First-principles data

Compound; Symmetry; Functional; Remark; ΔE_mix vs. I4/mmm Pt2Si and I4/mmm Pt2Ge [meV/atom]
ordered Pt2Si0.75Ge0.25; I4/mmm, no. 139; PBE; doubtful: it includes the strain energy of another functional's geometry; 5.963